Computed values

Ti3Mo2N5 (P63/mmc)
functional: r2SCAN meta-GGA
magnetic moment: 0.00 μB per atom

GeSeY2 (R-3m, no. 166)
functional: HSE06 hybrid DFT
magnetic moment: 0.00 μB per atom

Bi2Mg4O9 (P-3c1, no. 165)
functional: GGA-PBEsol
magnetic moment: 0.00 μB per atom

HfTi12 (P6_3/m, no. 176)
functional: r2SCAN meta-GGA
magnetic moment: 0.00 μB per atom

Ba3Au(PF6)8 (Fmm2)
functional: r2SCAN meta-GGA
remark: the magnetic order is undecided
magnetic moment: 0.02 μB per atom

Ga2La2Sb (R-3m, no. 166)
functional: r2SCAN meta-GGA
magnetic moment: 0.00 μB per atom

CsO12Pb5Sc (C2/m, no. 12)
functional: r2SCAN+rVV10
magnetic moment: 0.00 μB per atom

FeGaN2 (I-42d)
functional: r2SCAN meta-GGA
magnetic moment: 0.00 μB per atom

silicon hexaboride (SiB6) (R-3m, no. 166)
functional: r2SCAN meta-GGA
magnetic moment: 0.08 μB per atom

Cs3Pd4Sn2 (Fmm2, no. 42)
functional: r2SCAN+rVV10
remark: the magnetic order is undecided
magnetic moment: 0.07 μB per atom

TiO(SO4)·H2O (P2_12_12_1, no. 19)
functional: r2SCAN meta-GGA
magnetic moment: 0.00 μB per atom

OsPt2 (Immm, no. 71)
functional: r2SCAN meta-GGA
magnetic moment: 0.00 μB per atom

scandium monoxide (ScO) (Fm-3m, no. 225)
functional: r2SCAN meta-GGA
magnetic moment: 0.00 μB per atom

AcInPd (Pnma, no. 62)
functional: r2SCAN meta-GGA
magnetic moment: 0.00 μB per atom

CMgN3Ti3 (Pm-3m, no. 221)
functional: r2SCAN meta-GGA
magnetic moment: 0.00 μB per atom

CsPt5SnTe2 (P4/mmm)
functional: r2SCAN meta-GGA
magnetic moment: 0.00 μB per atom

CdF12V2 (P2_1, no. 4)
functional: r2SCAN+U+rVV10
magnetic moment: 0.00 μB per atom

ordered K0.5Na0.5NbTe2 (P2_1/m, no. 11)
functional: r2SCAN+rVV10
magnetic moment: 0.00 μB per atom

CrGe7Ni8O48Te8 (P1, no. 1)
functional: r2SCAN+U
magnetic moment: 0.00 μB per atom

Nb7Mo2C8 (C2/m)
functional: r2SCAN meta-GGA
magnetic moment: 0.00 μB per atom

ZrZnAlGe (Pmmm)
functional: r2SCAN meta-GGA
magnetic moment: 0.00 μB per atom

H4I4NSm (P2/c, no. 13)
functional: r2SCAN meta-GGA
remark: 4f moments left out
magnetic moment: 0.00 μB per atom

Sr2GaV2O9 (P21/m)
functional: r2SCAN+U
magnetic moment: 0.00 μB per atom

CrCo6Be5 (Cmmm)
functional: r2SCAN meta-GGA
magnetic moment: 0.00 μB per atom